r2SCAN gives a Si₂Ge≡Si• centre near the interface of SiO2 on Si0.5Ge0.5(001) pseudomorphically strained to Si (0.8 Å into the Si0.5Ge0.5 from interface 2, total charge +1, reaction: Si-H + H in a bond of the channel → bare Si + H2) (remark: one path at one site in one model; the same calculation in HSE06 missed its lab check) a transition state energy (ETS) with respect to the isolated neutral DB, gaseous H2 and a hole at the Si0.5Ge0.5 valence band edge of 1.13 eV and a final-state energy minus the summed energies of the lone neutral dangling bond, gas-phase H2 and a hole at the Si0.5Ge0.5 valence band edge of 0.71 eV.